First-principles data

Within r²SCAN, La3N2Cl in No. 194 is found to have a quadrupole coupling size (Cl) of 5.19 MHz and a highest NQR line (Cl) of 2.59 MHz.
TlLa2NpO8 in No. 10 was studied in r²SCAN, where its distance to the next valence band equals 0.22 eV.
SrY4Ag5 in P4/mmm was studied in r²SCAN, where its shear modulus equals 25.7 GPa, its Young's modulus equals 67.5 GPa, its Poisson ratio equals 0.31, its density equals 6.57 g/cm³, its hydrostatic bulk modulus equals 60.8 GPa and its universal anisotropy index equals 0.09.
BaCaCuF7 in No. 14 was studied in r²SCAN, where its electron density of states mass equals 16 m_e, its effective density of conduction states at 300 K equals 1.6e+21 per cm³, its distance to the next conduction band of its spin equals 0.00 eV, its hole mass equals 21 m_e, its hole density of states mass equals 14 m_e and its effective density of valence states at 300 K equals 1.3e+21 per cm³.
Within r2SCAN+rVV10, C13H19ClINO in No. 2 is found to have an energy above hull of 140 meV/atom, a cohesive energy of 4.49 eV/atom, a density of 1.63 g/cm³ and a formation energy with spin-orbit coupling of -0.185 eV/atom.
KPuN2 in No. 166 was studied in r²SCAN, where its absorption of a small sphere in water (400 to 700 nm) equals 9.6 μm²/μm³ and its absorption of a small sphere in water (700 to 1350 nm) equals 12 μm²/μm³.
Within r²SCAN, RbMgH3 in R-3m is found to have a volume of 15.1 Å³ per atom.
YCo2Ge4 in No. 62 was studied in r²SCAN, where its resistivity times mean free path along worst axis equals 108 ×10⁻¹⁶ Ω m².
Within r2SCAN+rVV10, C28H32N6 in No. 2 is found to have a gap slope with pressure of -115 meV/GPa, a calculated gap slope with log volume of 1.28 eV, a calculated least direct gap slope with log volume of 1.20 eV and a hydrostatic bulk modulus of 11.2 GPa.
Within r²SCAN, SnSbO4 in No. 65 is found to have a field gradient Vzz (Sn) of 6.69 ×10²¹ V/m² and a field gradient's asymmetry (Sn) of 0.64.
Within r²SCAN, V3CrGa2C2 in No. 156 (remark: metallic, and in good metals electrons carry most of the heat) is found to have a bulk over shear modulus of 1.36, a longitudinal sound speed of 7.16 km/s, a transverse sound speed of 4.37 km/s, a mean sound speed of 4.82 km/s, a Debye temperature of 632 K and a minimum lattice thermal conductivity of 1.7 W/(m K).
Within r²SCAN, MgNi2Al2 in No. 127 is found to have a states at the Fermi level of 0.32 per eV per atom.
SrAg2SnGe in I4mm was studied in r²SCAN, where its permittivity at 633 nm (ε1) equals 2.9 and its permittivity at 633 nm (ε2) equals 9.1.
Within r²SCAN, breathing pyrochlore LiInCr4S8 is found to have a site moments (Cr) of 2.78 μB.
Ag6AuZn5 in No. 71 was studied in r²SCAN, where its elastic constant (C11) equals 144 GPa, its elastic constant (C12) equals 106 GPa, its elastic constant (C13) equals 84.3 GPa, its elastic constant (C22) equals 112 GPa, its elastic constant (C23) equals 108 GPa and its elastic constant (C33) equals 140 GPa.
Mg2VWO6 in P21/c was studied in r2SCAN+U, where its mean Bader basin volume (Mg) equals 5.0 Å³, its mean Bader basin volume (V) equals 7.9 Å³, its mean Bader basin volume (W) equals 9.5 Å³ and its mean Bader basin volume (O) equals 12.5 Å³.
Within r²SCAN, MnGeOTe in No. 11 is found to have a sizes of spin moments (with spin-orbit coupling, Mn) of 4.24 μB.
Within r2SCAN+rVV10, C14H22CoN4O10 in No. 2 is found to have a magnetisation of 0.079 T.
In(IO3)2(OH)·H2O in No. 2 was studied in r2SCAN+rVV10, where its elastic constant (C45) equals 4.9 GPa, its elastic constant (C46) equals -2.6 GPa and its elastic constant (C56) equals -4.2 GPa.
Ti3TaNb in No. 12 was studied in r²SCAN, where its volume equals 17.6 Å³ per atom.
Within r2SCAN shifted to the HSE06 gap, SrCaOTe in No. 129 is found to have a refractive index at 589 nm (across c) of 2.39 and a refractive index at 589 nm (along c) of 2.26.
TbOs2Si2 in No. 139 was studied in r²SCAN, where its plasma frequency equals 4.84 eV, its rms Fermi velocity equals 5.46 ×10⁵ m/s, its resistivity times mean free path equals 12.1 ×10⁻¹⁶ Ω m², its lowest plasma frequency equals 4.34 eV, its highest plasma frequency equals 5.70 eV and its resistivity times mean free path along best axis equals 9.06 ×10⁻¹⁶ Ω m².
MnTiTaO6 in No. 102 was studied in r2SCAN+U, where its mean Bader basin volume (Mn) equals 7.7 Å³, its mean Bader basin volume (Ti) equals 6.9 Å³, its mean Bader basin volume (Ta) equals 9.0 Å³ and its mean Bader basin volume (O) equals 12.5 Å³.
Cs2CoRhS4 in No. 70 was studied in r2SCAN+rVV10, where its electrons per atom (filled shells, Cs 5p) equals 6.0, its band centre from the valence band top (filled shells, Cs 5p) equals -8.72 eV, its electrons per atom (filled shells, Co 3d) equals 7.4, its band centre from the valence band top (filled shells, Co 3d) equals -3.45 eV, its electrons per atom (filled shells, Rh 4d) equals 7.8 and its band centre from the valence band top (filled shells, Rh 4d) equals -3.70 eV.
C15H17ClCuN2O2 in No. 2 was studied in r2SCAN+rVV10, where its electrons per atom (filled shells, C 2p) equals 2.8, its band centre from the valence band top (filled shells, C 2p) equals -5.41 eV, its electrons per atom (filled shells, O 2p) equals 4.6, its band centre from the valence band top (filled shells, O 2p) equals -3.99 eV, its electrons per atom (filled shells, Cl 3p) equals 5.7 and its band centre from the valence band top (filled shells, Cl 3p) equals -1.96 eV.
Within r2SCAN+U, RbCaNpCl6 in No. 163 is found to have a sizes of spin moments (with spin-orbit coupling, Np) of 3.57 μB and a net spin moment (with spin-orbit coupling) of 3.88 μB per formula unit.
Rb2Tl2CdBr6 in No. 12 was studied in r2SCAN+rVV10, where its energy above hull equals 62 meV/atom, its cohesive energy equals 2.82 eV/atom, its density equals 4.82 g/cm³ and its formation energy with spin-orbit coupling equals -1.281 eV/atom.
Np2ClF6 in No. 71 was studied in r2SCAN+U, where its mean Bader basin volume (Np) equals 16.6 Å³, its mean Bader basin volume (Cl) equals 28.2 Å³ and its mean Bader basin volume (F) equals 13.1 Å³.
Within r²SCAN, Zr4CuC2S in No. 187 is found to have a site moments (Cu) of 0.08 μB.
RbCdCo2Br8 in No. 148 was studied in r2SCAN+U+rVV10, where its volume equals 29.8 Å³ per atom.
Within r2SCAN shifted to the HSE06 gap, Li4RaB2N4 in No. 15 is found to have a refractive index at 589 nm (at 26° from c) of 1.96, a refractive index at 589 nm (along b) of 2.10 and a refractive index at 589 nm (at 10° from a) of 2.12.
Within r²SCAN, AgPd2Te3 in No. 164 is found to have a formation energy of -0.27 eV per atom.